{"compound": "ZnO", "space_group": "Pbca", "system": "(100) surface, 8.2 Å film", "measured": "ZnO (P63mc): ionisation energy 7.82 eV (photoemission threshold)", "method": "optB88-vdW", "IP [eV]": 5.70}
{"compound": "Pt₂AuCuPd₄", "space_group": "I4/mmm", "method": "PBEsol", "remark": "doubtful", "energy relative to the composition-weighted average of Pt₂AuCu₅ and Pt₂AuPd₅ in their I4/mmm forms [meV/atom]": -6.313}